DFT results

We ran DD-PBE0 on HSE06 geometries on Mg_Al–Ca_Al in AlN (charge +1, spin 3/2, about Cs symmetry, nucleus: Al with 4 N at 1.85 to 1.95 Å, 4.08 Å from the atom with the most spin, mean of 2 alike) (remark: a state with opposed spins is lower; the ground state is unsure; the isotropic part lacks core polarization) and found that its isotropic ²⁷Al HFCC is -7.17 MHz and its axial part b of the aluminum-27 hyperfine interaction (A∥ = A_iso + 2b) is 0.31 MHz.